First-principles data

* Pd$_5$AgSn$_3$ intermetallic (space group P6$_3$/mcm, #193), (11$\bar{2}$0) surface, t$_{film}$ = 7.9 Å: HSE06 (remark: doubtful: it includes the strain energy of another functional's geometry) E$_{surf}$ 1.2 J/m²
* ordered Mg$_{0.5}$Hg$_{0.25}$Zn$_{0.25}$Se (space group I$\bar{4}$, #82): HSE06 formation energy -1.0 eV atom⁻¹